Computed values

At the HSE06 ΔSCF on r²SCAN geometries level, a Zn atom (neighbours O at 1.86, 1.89 and 1.94 Å; nearest metal Zn at 3.04 Å; 2.13 Å from the defect) at an O vacancy (charge +2; the missing O was bonded to 1 In and 3 Zn; nearest metals Zn at 2.1 Å, Zn at 2.1 Å, In at 2.5 Å, Zn at 2.8 Å and In at 3.3 Å) in amorphous In-Zn mixed oxide with a molar In-to-Zn ratio of 1:3 (remark: not checked against measurements; a learned potential made the glass; without the cell's charged background, about 0.2 eV higher per unit of positive charge) shows a Zn 2p core-level binding energy shift relative to the Zn average in the defect-free film of 1.02 eV. According to r²SCAN ΔSCF, a Zn atom (neighbours O at 1.86 and 1.92 Å; H at 1.67 and 2.10 Å; nearest metal Zn at 2.82 Å; 1.59 Å from the defect) at an O vacancy holding two H (charge 0; as two H on metals; the missing O was bonded to 1 Ga and 3 Zn; nearest metals Zn at 1.6 Å, Ga at 2.0 Å, Zn at 2.2 Å, Zn at 2.3 Å and Ga at 3.3 Å) in amorphous Ga-Zn mixed oxide with a molar Ga-to-Zn ratio of 1:5 (remark: not checked against measurements; a learned potential made the glass) has a Zn 2p core-level binding energy shift relative to the Zn average in the defect-free film of 0.68 eV.